According to HSE06, Sc4Te3Se (space group Cmmm) has a density of states within about 0.2 eV of the Fermi energy of 0.417 states/eV per atom.
According to r2SCAN, MgTaAu6 (space group P4/mmm, no. 123) (-2.4% isotropic strain within the (100) plane) has a lattice parameter c of 8.184 Å, a density of 16.49 g/cc, a mean nearest-neighbor separation of 2.846 Å, a d_min(Au–first shell) of 2.832 Å, a longest Au–neighbour distance in the first coordination sphere of 2.985 Å and an ε_zz (z normal to the (100) plane) of 4.395 %.
At the PBEsol level, ScBiS3 (space group R3c, no. 161) (+2% equibiaxial strain in (0001), other strain components zero) (remark: doubtful) shows an electron effective mass of 0.79 m₀.
According to HSE06, LiVRuSi (space group F-43m, no. 216) has a computed E_g of 0.98 eV.
According to PET-OMat-S (machine-learned potential), DyCu2Pb2 (space group I4/mmm, no. 139) has a V/N of 22.6 A^3/atom.
At the PET-OMat-S (machine-learned potential) level, Fe3PtNi4 (space group Pmmm, no. 47) (-0.5% uniaxial deformation along [100]) shows a V/N of 11.9 A^3/atom.
According to PET-OMat-S (machine-learned potential), PrAgAl3 (space group I4mm) has a V/N of 20.8 A^3/atom.
At the vdW-DF-cx level, Ta7Si (space group I4/mmm, no. 139) shows a computed E_g of 0.00 eV.
According to r2SCAN, Ta2WN3 (space group P3, no. 143) has a V/N of 11.3 A^3/atom.
At the optB88-vdW level, 3R-MoSSe (space group R3m) shows a computed smallest direct gap of 1.496 eV.
According to SevenNet-0 (machine-learned potential), MnFePd3Ni3 (space group C2/m, no. 12) has a VRH shear modulus G of 49.33 GPa, a modulus of elasticity (Hill average) of 130.4 GPa, a Poisson's ratio (Voigt–Reuss–Hill average) of 0.322, a polycrystalline longitudinal sound velocity of 4.410 km s⁻¹, a S-wave velocity of the polycrystalline material of 2.259 km s⁻¹ and a Θ_D (elastic) of 320.3 K.
According to TPSS, AgHgS (space group Ima2) (remark: doubtful: it includes the strain energy of another functional's geometry) has a formation enthalpy of 0.05 eV per atom.